Calculated properties

At the PBEsol level, RuAsP in Pmn21 shows a bulk modulus K of 187 GPa.
At the PET-OMAD-S (machine-learned potential) level, ordered Ta0.4Nb0.6P in R-3m shows a bulk modulus K of 175 GPa.